{"formula": "RbGeCl3 (rubidium germanium trichloride)", "sg": "Cmcm, No. 63", "xc": "r2SCAN meta-GGA", "energy of formation [eV per atom]": -1.42}
{"formula": "AsS4Y6", "sg": "Cmcm, No. 63", "xc": "SevenNet-l3i5 (machine-learned potential)", "energy of formation [eV per atom]": -1.74}